First-principles data

| Compound | Case | Functional | Remark | ¹⁴N Fermi contact hyperfine constant [MHz] | Dipolar hyperfine coupling T of ¹⁴N (A∥ = A_iso + 2T) [MHz] | C_Q(¹⁴N) [MHz] | Voronoi spin population of the atom [electrons] |
|---|---|---|---|---|---|---|---|
| AlN (aluminium nitride) | Ca replacing Al adjacent to Ca replacing Al, charge +1, spin 3/2, about C1 symmetry, nucleus: N with 3 Al at 1.90 to 1.95 Å and 1 Ca at 2.19 Å, 3.46 Å from the atom with the most spin | PBEsol on HSE06 geometries | the ground state is unsure | 5.28 | 8.67 | 3.23 | 0.549 |